First-principles data

With SevenNet-l3i5 (machine-learned potential), we obtain for AgCuHgI4 (P222, orthorhombic) a Voigt–Reuss–Hill shear modulus of 5.86 GPa, a VRH Young's modulus of 15.26 GPa, a Poisson's ratio (Hill) of 0.302, a polycrystalline longitudinal elastic wave velocity v_l of 1.936 km s⁻¹, a speed of sound (shear waves, polycrystal) of 1.031 km s⁻¹ and a Debye temperature from elastic constants of 102.1 K. With PET-OMat-S (machine-learned potential), we obtain for Cr3PdN (Pm-3m, cubic) a Voigt–Reuss–Hill shear modulus of 99.39 GPa, a VRH Young's modulus of 244.5 GPa, an elastic constant C11 of 339.7 GPa, an elastic constant C12 of 56.63 GPa, an elastic constant C44 of 78.21 GPa and a Poisson's ratio (Hill) of 0.230. With GGA-PBEsol, we obtain for SiSn (F-43m) a Voigt–Reuss–Hill shear modulus of 38.10 GPa, a VRH Young's modulus of 94.71 GPa, a ΔE (vs. R-3m phase) of -84.28 meV atom⁻¹, a Poisson's ratio (Hill) of 0.243 and a Vickers hardness H_V from an empirical formula of 5.753 GPa. Calculations on Ga3P2As (Imm2, orthorhombic) (in the In3P2As lattice) with PET-MAD-S 1.6 (machine-learned potential) yield a Voigt–Reuss–Hill shear modulus of 33.78 GPa, a VRH Young's modulus of 68.81 GPa, a Poisson's ratio (Hill) of 0.019, a polycrystalline longitudinal elastic wave velocity v_l of 4.373 km s⁻¹, a speed of sound (shear waves, polycrystal) of 3.062 km s⁻¹ and a Debye temperature from elastic constants of 331.7 K. With MACE-MPA-0 (machine-learned potential), we obtain for CuAl3 (Pm-3m, cubic) a Voigt–Reuss–Hill shear modulus of 22.27 GPa, a VRH Young's modulus of 61.76 GPa, a ΔE (vs. Cmmm phase) of 2.16 meV atom⁻¹, a Poisson's ratio (Hill) of 0.387, a polycrystalline longitudinal elastic wave velocity v_l of 5.489 km s⁻¹ and a speed of sound (shear waves, polycrystal) of 2.359 km s⁻¹. Calculations on TiWVC2 (R3m, rhombohedral) with PET-OMat-S (machine-learned potential) yield a Voigt–Reuss–Hill shear modulus of 130.6 GPa, a VRH Young's modulus of 331.3 GPa, an elastic constant C11 of 437.3 GPa, an elastic constant C12 of 113.9 GPa, an elastic constant C13 of 158.5 GPa and an elastic constant C33 of 415.0 GPa. With PET-MAD-S 1.6+D3(BJ) (machine-learned potential), we obtain for BiSbSeTe2 (Cm, monoclinic) a Voigt–Reuss–Hill shear modulus of 16.69 GPa and a VRH Young's modulus of 42.26 GPa. With MACE-MPA-0+D3(BJ) (machine-learned potential), we obtain for TiPtS4 (P3m1, trigonal) a Voigt–Reuss–Hill shear modulus of 27.50 GPa, a VRH Young's modulus of 70.66 GPa, an elastic constant C11 of 162.7 GPa, an elastic constant C12 of 54.80 GPa, an elastic constant C13 of 17.88 GPa and an elastic constant C33 of 59.83 GPa.